Simulation summary

Formula	Space group	Case	Method	Remark	Effective mass of electrons [m_0]
ScInN2	C2/m	-	PBE	-	0.46
MgCd3Zn3O7	No. 8	+0.8% uniaxial strain parallel to [001]	revPBE+D3	-	0.13
W3MoS8	Pmm2	-1.5% biaxial strain in the (010) plane	GFN1-xTB (tight binding)	-	1.11
Li2Cu2SnS4	No. 121	-	PBE	-	0.13
Pb3ZrTi2O9	Cm	-0.5% biaxial strain in the (001) plane	PBEsol	doubtful	0.81
Zn5Se4Te	No. 119	[110]–[001] shear strain: +3%	PBEsol	-	0.09
wurtzite SnC	-	biaxial ε∥ = +0.75%, (0001) plane	GLLB-SC	-	0.08
Al4P2AsSb	No. 25	under 1.5 GPa	GLLB-SC	-	0.29
γ-HMnO2	P21/c	at 4 GPa	MS2	-	1.63
Hf3GeO8	No. 25	-	PBE	-	0.47
tetragonal Zn3P2	-	-3% uniaxial strain parallel to [110]	PBE	doubtful: the gap is so narrow that the bands may be inverted	0.19
Ti2Pt2GeSi	No. 160	biaxial ε∥ = +1%, (11-20) plane	optB88-vdW	doubtful	0.53
NiBi2SnO6	R3	-	PBEsol+U	-	0.76
ZnAl2S4	Fd-3m	-	PBE+rVV10L	-	0.43
Ga3AlO6	No. 146	biaxial ε∥ = -3%, (0001) plane	LDA	-	0.28
LaSi2NbO8	No. 119	-	PBEsol	doubtful	3.07